According to DFT-PBE, NaCo5O3F5 (Cm, #8) (+3% uniaxial strain along [010]) (remark: not the ground state) has a longest distance from O to its first shell of neighbours of 2.066 Å and a mean transverse strain of -0.767 %.
At the r2SCAN+rVV10 level, vacancy-ordered double perovskite cesium hexachlorotungstate(IV) (remark: doubtful: it includes the strain energy of another functional's geometry) shows a formation energy of -1.66 eV/atom. Experiment gives it a formation enthalpy of -1446 kJ/mol (298 K, combustion calorimetry).
According to DFT-PBEsol, Al2PSb (R3m, #160) (at 8 GPa) has a lowest optical phonon at the zone centre (negative if imaginary) of 48.88 cm⁻¹.
According to HSE03, potassium tetrafluorogallate (KGaF4) (I-4m2, #119) has a calculated band gap of 7.24 eV.
At the SevenNet-0 (machine-learned potential) level, InAlMgO4 (R3m, #160) shows an elastic constant C44 of 60.24 GPa, a Poisson's ratio (Hill average) of 0.331, a longitudinal speed of sound in a polycrystal of 6.978 km/s, a transverse speed of sound in a polycrystal of 3.507 km/s and an elastic Debye temperature of 518.0 K.
At the DFT-PBEsol level, InYAl2N4 (P-42m, #111) (+0.5% biaxial strain in the (110) plane) shows a calculated smallest direct gap of 1.704 eV.
According to DFT-PBE, Ni5Pd3 (I4/mmm, #139) (-1% biaxial strain in the (001) plane) has a net magnetic moment of 0.59 μB/atom.
At the PET-OMat-S (machine-learned potential) level, RuNiCo2 (P4/mmm, #123) shows a volume of 11.7 Å³/atom.
According to DFT-PBEsol, Fe2Co3Ni3 (P4mm, #99) (-0.75% uniaxial strain along [110]) has a lattice constant a of 3.472 Å, a lattice constant c of 6.986 Å, a density of 9.163 g/cm³, a mean distance to the nearest neighbour of 2.444 Å, a shortest distance from Fe to its first shell of neighbours of 2.441 Å and a longest distance from Fe to its first shell of neighbours of 2.483 Å.
At the DFT-PBE level, Cu2In2Bi (P3m1, #156) shows a density of states within about 0.2 eV of the Fermi level of 0.395 states/eV per atom.
According to PBEsol+D3, CdZnS2 (R3m, #160) has a calculated band gap of 1.53 eV.
At the mBJ level, TiSiN2O (Cm) shows a mean electron effective mass of 2.35 m_e.
At the PBE+D2 level, NiAs-type nickel(II) sulfide (+2.4% biaxial strain in the (11-20) plane) shows a density of states within about 0.2 eV of the Fermi level of 0.630 states/eV per atom, an energy relative to the unstrained cell of 6.246 meV/atom and a mean in-plane stress, positive in tension of 3.365 GPa.
At the DFT-HSE06 level, Cu2Al2SSe3 (C2, #5) shows a calculated smallest direct gap of 2.300 eV.
According to MACE-MPA-0 (machine-learned potential), MnFePtNi (P4mm) (+3% biaxial strain in the (100) plane, other dimensions held) has an energy relative to the unstrained cell of 30.39 meV/atom and a mean in-plane stress, positive in tension of 11.21 GPa.
At the TPSS level, GaB3P4 (P-43m, #215) shows a calculated smallest direct gap of 0.393 eV.
At the AM05 level, WPt6Al6 (Cm) shows a density of states within about 0.4 eV of the Fermi level of 0.402 states/eV per atom.
At the PBE0 level, BaSrHfTiO6 (Cm, #8) (+2% uniaxial strain along [001]) shows a calculated smallest direct gap of 4.690 eV.
According to DFT-PBEsol, YScInAlO6 (R3, #146) has a calculated band gap of 3.58 eV.
At the LDA (VWN) level, YAuOTe (P3m1, #156) shows a density of states within about 0.2 eV of the Fermi level of 0.324 states/eV per atom and a mean Fermi velocity of 2.928 10⁵ m/s.
According to DFT-HSE06, LaY3O6 (P3m1, #156) has a calculated smallest direct gap of 5.897 eV.
According to DFT-PBEsol, RuCo (C2/m) (remark: doubtful: it includes the strain energy of another functional's geometry) has a formation energy of 0.14 eV/atom.
At the MS2 level, HfSnO4 (I41/a) (at 4 GPa) shows a mean electron effective mass of 0.38 m_e.
According to PET-OMat-S (machine-learned potential), Ga2AlSb3 (P3m1) has a volume of 30.1 Å³/atom.
According to PBE+U, SrFe2TiO6 (R3, #146) has a net magnetic moment of 0.00 μB/atom.
At the DFT-PBE level, GeSi2C3 (Imm2, #44) shows a density of states within about 0.2 eV of the Fermi level of 0.235 states/eV per atom.
At the MACE-MPA-0 (machine-learned potential) level, a two-dimensional structure of boron nitride (BN) (+2.25% biaxial strain in its plane) (remark: without LO-TO splitting) shows a highest zone-center phonon frequency of 706 cm-1.
According to GFN1-xTB (tight binding), a two-dimensional structure of W2Se3S (+3% uniaxial strain along a shortest lattice vector) has a calculated band gap of 1.87 eV.
At the DFT-PBEsol level, Si4GeSn3 (R3m, #160) shows a formation energy of 0.16 eV/atom.
According to PBE+D3(BJ), B1 sodium bromide (-1.2% biaxial strain in the (001) plane) has a mean electron effective mass of 0.31 m_e.
At the rigid-ion Morse (force field) level, CaZnFe4O8 (R3m, #160) (-4.5% uniaxial strain along [1-100]) shows a volume of 10.7 Å³/atom.
At the AM05 level, NiHfO3 (R-3, #148) shows a largest spin moment on one atom of 1.554 μB.